Calculated properties

monoclinic TbRb2SbTe4 [P2/m] was studied in r2SCAN+rVV10, where its hole effective mass along the a axis equals 0.36 m_0, its hole mass along the b-axis equals 1.3 m_0 and its effective mass of holes along c* equals 19 m_0.